Task: estimate the GGA-PBEsol result for the neutral Te vacancy (V_Te) in ordered ZnS₀.₆Te₀.₄ (space group No. 5) (supercell size: 40 atoms).
Answer: average nearest-neighbor outward relaxation at the defect site -0.170 Å and maximum atomic displacement in the host lattice 0.901 Å

Q: What does r²SCAN give for a neutral Na vacancy (10-fold site) in Na4HgP2 (space group R-3m) (28-atom cell)?
A: The average nearest-neighbor outward relaxation at the defect site is -0.101 Å and the maximum atomic displacement in the host lattice is 0.371 Å.

Q: What does GGA-PBE give for neutral Ti on the Zr site (Ti_Zr) in HfO₈TiZr₂ (space group No. 111) (supercell size: 24 atoms)?
A: The average nearest-neighbor outward relaxation at the defect site is -0.015 Å and the maximum atomic displacement in the host lattice is 0.186 Å.

Task: estimate the GGA-PBEsol result for a neutral O vacancy (next to 3 Ga and 1 Sc) in Sc2InGaO6 (space group P-3m1) (30-atom cell).
Answer: average nearest-neighbor outward relaxation at the defect site 0.305 Å and maximum atomic displacement in the host lattice 0.892 Å

Q: What does GGA-PBE give for neutral Ga on the Al site (Ga_Al) in AlGa₂InO₆ (space group No. 146) (supercell size: 40 atoms)?
A: The average nearest-neighbor outward relaxation at the defect site is 0.061 Å and the maximum atomic displacement in the host lattice is 0.073 Å.

Task: estimate the GGA-PBEsol result for the neutral Au vacancy (V_Au) in Ag₃Au₃Sn₂ (space group No. 187) (supercell size: 24 atoms).
Answer: average nearest-neighbor outward relaxation at the defect site -0.053 Å and maximum atomic displacement in the host lattice 0.122 Å

Q: What does r²SCAN give for the neutral Hf vacancy (V_Hf) in CHfNTi (space group No. 160) (supercell size: 28 atoms)?
A: The average nearest-neighbor outward relaxation at the defect site is 0.099 Å and the maximum atomic displacement in the host lattice is 0.120 Å.

Task: estimate the GGA-PBE result for the neutral Ge vacancy (V_Ge) in GeSi₂ (space group No. 12) (supercell size: 36 atoms).
Answer: average nearest-neighbor outward relaxation at the defect site -0.157 Å and maximum atomic displacement in the host lattice 0.180 Å

Task: estimate the GGA-PBEsol result for the neutral O vacancy (V_O) in ordered Ba₀.₅Sr₀.₅O (space group No. 12) (-3.6% biaxial strain in the (112̄0) plane (cubic {110}), 36-atom supercell).
Answer: average nearest-neighbor outward relaxation at the defect site 0.095 Å and maximum atomic displacement in the host lattice 0.127 Å

Q: What does r²SCAN give for neutral W on the Mo site (W_Mo) in ordered W₀.₅Mo₀.₅N (space group No. 187) (supercell size: 36 atoms)?
A: The average nearest-neighbor outward relaxation at the defect site is -0.031 Å and the maximum atomic displacement in the host lattice is 0.034 Å.

Task: estimate the GGA-PBEsol result for a neutral Ga vacancy in GaAlS3 (space group R3c) (40-atom cell).
Answer: average nearest-neighbor outward relaxation at the defect site 0.020 Å and maximum atomic displacement in the host lattice 0.192 Å

Q: What does GGA-PBEsol give for a neutral O vacancy in Cu2O (space group R-3m) (24-atom cell)?
A: The average nearest-neighbor outward relaxation at the defect site is -0.263 Å and the maximum atomic displacement in the host lattice is 0.403 Å.

Q: What does GGA-PBEsol give for the neutral Sc vacancy (V_Sc) in ordered Sc₀.₈In₀.₂N (space group No. 87) (supercell size: 30 atoms)?
A: The average nearest-neighbor outward relaxation at the defect site is 0.157 Å and the maximum atomic displacement in the host lattice is 0.163 Å.

Task: estimate the GGA-PBEsol result for a neutral Pd-on-Fe antisite (site 2 of 2) in Fe6PtPd (space group P4/mmm) (32-atom cell).
Answer: average nearest-neighbor outward relaxation at the defect site 0.026 Å and maximum atomic displacement in the host lattice 0.044 Å

Q: What does rVV10 give for the neutral Te vacancy (V_Te) (next to 3 As) in As₂Ge₂Te₅ (space group No. 164) (supercell size: 36 atoms)?
A: The average nearest-neighbor outward relaxation at the defect site is -0.028 Å and the maximum atomic displacement in the host lattice is 0.291 Å.

Q: What does GGA-PBEsol give for the neutral Cd vacancy (V_Cd) in CdGeH₂O₄ (space group No. 6) (supercell size: 32 atoms)?
A: The average nearest-neighbor outward relaxation at the defect site is -0.077 Å and the maximum atomic displacement in the host lattice is 0.337 Å.

Task: estimate the GGA-PBE result for the neutral Al vacancy (V_Al) in Al₂IrPt (space group No. 123) (supercell size: 32 atoms).
Answer: average nearest-neighbor outward relaxation at the defect site -0.017 Å and maximum atomic displacement in the host lattice 0.134 Å

Task: estimate the GGA-PBEsol result for neutral Al on the Pd site (Al_Pd) in delta-Al₃Pd₂ (supercell size: 30 atoms).
Answer: average nearest-neighbor outward relaxation at the defect site 0.051 Å and maximum atomic displacement in the host lattice 0.180 Å

Q: What does GGA-PBEsol give for a neutral La vacancy in hexagonal La2O3 (space group P-3m1) (30-atom cell)?
A: The average nearest-neighbor outward relaxation at the defect site is 0.329 Å and the maximum atomic displacement in the host lattice is 0.908 Å.

Q: What does GGA-PBEsol give for the neutral Te vacancy (V_Te) (site 2 of 2) in Ge₃STe₂ (space group No. 8) (supercell size: 24 atoms)?
A: The average nearest-neighbor outward relaxation at the defect site is -0.308 Å and the maximum atomic displacement in the host lattice is 0.792 Å.

Q: What does r2SCAN+D3(BJ) give for the neutral Se vacancy (V_Se) (site 6 of 7) in ordered MoS₀.₂₅Se₁.₇₅ (space group No. 156) (supercell size: 36 atoms)?
A: The average nearest-neighbor outward relaxation at the defect site is -0.028 Å and the maximum atomic displacement in the host lattice is 0.055 Å.

Q: What does GGA-PBE give for the neutral Sc vacancy (V_Sc) in ordered Sc₀.₅In₀.₅N (space group No. 166) (+2% biaxial strain in the (0001) plane (cubic {111}), 28-atom supercell)?
A: The average nearest-neighbor outward relaxation at the defect site is 0.198 Å and the maximum atomic displacement in the host lattice is 0.200 Å.

Q: What does GGA-PBE give for neutral Zn on the Ga site (Zn_Ga) in indium gallium zinc oxide (space group No. 160) (supercell size: 28 atoms)?
A: The average nearest-neighbor outward relaxation at the defect site is 0.067 Å and the maximum atomic displacement in the host lattice is 0.104 Å.

Q: What does GGA-PBE give for neutral P on the Ga site (P_Ga) (next to 2 N and 2 P) in Al₃Ga₃NP₅ (space group No. 8) (supercell size: 36 atoms)?
A: The average nearest-neighbor outward relaxation at the defect site is 0.162 Å and the maximum atomic displacement in the host lattice is 0.435 Å.

Q: What does LDA give for a neutral N vacancy in rock-salt TiN (space group Fm-3m) (54-atom cell)?
A: The average nearest-neighbor outward relaxation at the defect site is 0.085 Å and the maximum atomic displacement in the host lattice is 0.085 Å.

Task: estimate the rev-vdW-DF2 result for the neutral Te vacancy (V_Te) in PtTe (space group No. 166) (supercell size: 28 atoms).
Answer: average nearest-neighbor outward relaxation at the defect site -0.012 Å and maximum atomic displacement in the host lattice 0.206 Å

Task: estimate the r²SCAN result for a neutral Ge vacancy (site 3 of 3) in Nb2Mo2Ge3Si5 (space group Amm2) (36-atom cell).
Answer: average nearest-neighbor outward relaxation at the defect site 0.005 Å and maximum atomic displacement in the host lattice 0.080 Å

Q: What does r²SCAN give for the neutral Si vacancy (V_Si) (site 1 of 2) in ordered Ge₀.₂₅Si₀.₇₅O₂ (space group No. 10) (supercell size: 48 atoms)?
A: The average nearest-neighbor outward relaxation at the defect site is 0.122 Å and the maximum atomic displacement in the host lattice is 0.184 Å.

Task: estimate the GGA-PBEsol result for neutral N on the C site (N_C) in CHfNNb (space group No. 160) (supercell size: 28 atoms).
Answer: average nearest-neighbor outward relaxation at the defect site 0.019 Å and maximum atomic displacement in the host lattice 0.031 Å

Q: What does GGA-PBEsol give for the neutral Ta vacancy (V_Ta) (site 1 of 3) in Mo₃Ta₃W (space group No. 160) (supercell size: 28 atoms)?
A: The average nearest-neighbor outward relaxation at the defect site is -0.029 Å and the maximum atomic displacement in the host lattice is 0.119 Å.

Task: estimate the GGA-PBEsol result for the neutral Mg vacancy (Vac_Mg) in CrMgO₄V (space group No. 74) (supercell size: 28 atoms).
Answer: average nearest-neighbor outward relaxation at the defect site 0.080 Å and maximum atomic displacement in the host lattice 0.089 Å

Q: What does PBE+D3(BJ) give for the neutral S vacancy (V_S) (site 1 of 5) in ordered WS₁.₂₅Se₀.₇₅ (space group No. 156) (supercell size: 36 atoms)?
A: The average nearest-neighbor outward relaxation at the defect site is -0.043 Å and the maximum atomic displacement in the host lattice is 0.045 Å.